Simulation summary

| Compound | Space group | Method | Result |
|---|---|---|---|
| cubic TiZn2 | Fd-3m | r2SCAN | 3d-projected local density of states at the Fermi level per eV per titanium atom 0.84; 3d-projected local density of states at the Fermi level per eV per zinc atom 0.012 |
| Ba2ZnSi | Amm2 | r2SCAN | 5d-projected local density of states at the Fermi level per eV per barium atom 0.26; 3d-projected local density of states at the Fermi level per eV per zinc atom 0.006; 3p-projected local density of states at the Fermi level per eV per silicon atom 0.37 |
| tetragonal Rh4CuGa5 | P4/mmm | r2SCAN | 4d-projected local density of states at the Fermi level per eV per rhodium atom 0.36; 3d-projected local density of states at the Fermi level per eV per copper atom 0.072; 4s-projected local density of states at the Fermi level per eV per gallium atom 0.054; 4p-projected local density of states at the Fermi level per eV per gallium atom 0.13 |
| monoclinic Ca6Pd2AuN | P21/c | r2SCAN | 3d-projected local density of states at the Fermi level per eV per calcium atom 0.34; 4d-projected local density of states at the Fermi level per eV per palladium atom 0.071; 5d-projected local density of states at the Fermi level per eV per gold atom 0.025; 2p-projected local density of states at the Fermi level per eV per nitrogen atom 0.19 |